DFT results

Crystal	Case	Method	Remark	Result
threefold-coordinated Si atom with one dangling bond and three C neighbours, near the interface between SiO₂ and 4H-SiC(11̄00)	0.2 Å into the 4H-SiC from interface 1, total charge 0, reaction: Si• + H2 → Si-H + H	r2SCAN	one path at one site in one model; a doubtful saddle; no saddle lies above both ends; the same calculation in HSE06 missed its lab check	ETS − EIS 0.91 eV
SiO2 on Si0.75Ge0.25(110) strained to Si	Si dangling bond (backed by three Si, a centre of the Pb family) near the interface, 0.9 Å into the Si0.75Ge0.25 from interface 1, total charge 0, reaction: Si• + H2 → Si-H + H	r2SCAN	one path at one site in one model; the released atom ends up bonded, not free; the reactants have a lower arrangement; the same calculation in HSE06 missed its lab check	ETS − EIS 0.82 eV
V_O near the a-SiO₂/a-InGaZnO₄ interface	6.3 Å into the amorphous InGaZnO4 from interface 2, total charge +1, reaction: H in the O vacancy → the vacancy + H on a nearby anion	HISS	one path at one site in one model; not checked against measurements	ETS − EIS 1.61 eV; activation energy of the reverse reaction 0.93 eV; ΔE_rxn 0.68 eV
Si dangling bond (three O back bonds) near the SiO₂/Si(110) interface (model 2)	3.5 Å into the amorphous SiO2 from interface 1, total charge 0, reaction: Si• + H2 → Si-H + H	HISS	one path at one site in one model; the same calculation in HSE06 missed its lab check	ETS − EIS 0.63 eV; activation energy of the reverse reaction 0.33 eV; ΔE_rxn 0.30 eV
regular Si–O bond near the interface between amorphous SiO₂ and amorphous HfO₂ on top of it	1.3 Å into the amorphous SiO2 from interface 1, total charge 0, reaction: Si-O + a free H atom → Si• + H-O	RPBE	one path at one site in one model; the bonds that change differ from those named; the path may cross electronic states; an end point may not be fully relaxed; more than one step, with one saddle converged; not checked against measurements	ETS − EIS 1.68 eV
Si dangling bond (back-bonded to two Ge and one O) near the HfO₂/SiO₂/Si₀.₇₅Ge₀.₂₅(001) interface with Si₀.₇₅Ge₀.₂₅ strained to Si	0.4 Å into the Si0.75Ge0.25 from interface 4, the lower (001) face of Si0.75Ge0.25 against SiO2, total charge 0, reaction: among the atoms of Si-H + HCl, a step that breaks Si-H, O-H and Hf-Cl and forms Si-Cl and H-H	HSE06	one path at one site in one model; a more direct path may be much lower; not checked against measurements	ETS − EIS 2.30 eV
near-interface Ga dangling bond with three N back-bonds at Si₃N₄ on both polar faces of Al₀.₂₅Ga₀.₇₅N	0.6 Å into the Al0.25Ga0.75N from interface 1, the metal face, (0001), of Al0.25Ga0.75N against Si3N4, total charge 0, reaction: Ga-H + H′2 → Ga-H′ + HH′	r2SCAN	one path at one site in one model; the bonds that change differ from those named; not checked against measurements	ETS − EIS 0.95 eV; activation energy of the reverse reaction 0.95 eV; ΔE_rxn 0.00 eV
V_O near the a-HfO₂/a-InGaZn₄O₇ interface	0.1 Å into the amorphous InGaZn4O7 from interface 2, total charge +1, reaction: H in the O vacancy → the vacancy + H on a nearby anion	r2SCAN	one path at one site in one model; not checked against measurements	ETS − EIS 2.02 eV
an N dangling bond (backed by three Ga) near the interface of Si3N4 on the polar faces of GaN	0.9 Å into the GaN from interface 2, the N face, (000-1), of GaN against Si3N4, total charge 0, reaction: N• + H2 → N-H + H	r2SCAN+rVV10	one path at one site in one model; the released atom ends up bonded, not free; an end point may not be fully relaxed; not checked against measurements	ETS − EIS 0.26 eV; activation energy of the reverse reaction 0.86 eV; ΔE_rxn -0.59 eV